HSE gives B on Si's site next to Ge on Si's site in α-quartz SiO2 [P3221] (charge +1, spin 1, about C1 symmetry, nucleus: O with 1 B at 1.41 Å and 1 Si at 1.66 Å, 2.2 Å from the atom with the most spin) (remark: HSE06, which gave the structure, may spread the hole too far) a site-projected net spin of p character (PAW sphere) of 0.290 electrons.